[PBEsol] CdSn3O4, sheet (remark: doubtful): conduction band minimum below the vacuum level = 3.62 eV